Computed values

fluorine at the Σ9 (114)[11̄0] symmetric tilt grain boundary in fcc iridium (replacing iridium 2.5 Å from the grain-boundary plane, one solute atom for every 1.25 nm²) was studied in r2SCAN (remark: this method missed its lab check), where its energy of the segregated solute minus that of the solute on a substitutional site in bulk Ir equals -1.30 eV.